DFT results

Q: What does DFT-r2SCAN give for Ti substituting for Bi in Bi2Al4O9 (space group Pbam) (1 in 4)?
A: The energy of substitution is -3.00 eV.

Task: estimate the DFT-PBEsol result for Mn-site Ni (site 1 of 2) in YScMn₂CSi₂ (space group No. 8) (1 in 8).
Answer: energy of substitution -0.22 eV

Q: What does MACE-MPA-0 (machine-learned potential) give for Pt-site Pd in RuPtAl₂ (space group No. 123) (1 in 8)?
A: The energy of substitution is 0.29 eV.

Q: What does DFT-PBEsol give for Ge-site Si in BaAu₂GeTe₄ (space group No. 23) (1 in 4)?
A: The energy of substitution is -0.09 eV.

Q: What does DFT-r2SCAN give for Nb-site Ti (site 3 of 3) in TaNb₅Mo₆ (space group No. 12) (1 in 10)?
A: The energy of substitution is 0.19 eV.

Task: estimate the SevenNet-l3i5 (machine-learned potential) result for N-site O in Zr₃InN₂ (space group No. 194) (1 in 12).
Answer: energy of substitution -1.38 eV

Q: What does DFT-HSE06 give for S-site As (next to 1 Cu and 3 Sc) in YSc₄CuS₈ (space group No. 160) (1 in 16) (remark: doubtful: it includes the strain energy of another functional's geometry)?
A: The energy of substitution is 3.04 eV.

Q: What does AM05 give for Hf substituting for Zr in ZrTa2SiC4 (space group P3m1) (1 in 4) (remark: doubtful: it includes the strain energy of another functional's geometry)?
A: The energy of substitution is -0.13 eV.

Task: estimate the DFT-r2SCAN result for Ti-site Mo (site 4 of 4) in HfTi₇N₈ (space group No. 12) (1 in 21) (remark: doubtful).
Answer: energy of substitution 3.15 eV

Task: estimate the PET-OMAD-S (machine-learned potential) result for La-site Y in LaAg₂Al₃ (space group No. 191) (1 in 9).
Answer: energy of substitution 0.03 eV

Task: estimate the r²SCAN+SOC result for Ga substituting for Ti in Ti4Co7Ge6 (space group Im-3m) (1 in 8) (remark: doubtful: it includes the strain energy of another functional's geometry).
Answer: energy of substitution 2.09 eV

Q: What does SevenNet-l3i5 (machine-learned potential) give for Al-site Cr in NiAs-type aluminum phosphide (space group No. 194) (1 in 18)?
A: The energy of substitution is -0.15 eV.

Task: estimate the PET-OMAD-S (machine-learned potential) result for substitutional Cd (14-fold site) in tungsten (W) (space group No. 223) (1 in 32).
Answer: energy of substitution 2.79 eV

Q: What does LDA+SOC give for B-site Zn (site 1 of 5) in magnesium heptaboride (MgB₇) (space group No. 74) (1 in 28)?
A: The energy of substitution is 3.66 eV.

Task: estimate the r²SCAN+rVV10 result for Ti substituting for Mg in MgAl2O4 (space group Cmcm) (1 in 6).
Answer: energy of substitution 1.94 eV

Q: What does DFT-r2SCAN give for Pt substituting for Ni in Ni3N (space group P6322) (1 in 18)?
A: The energy of substitution is 0.92 eV.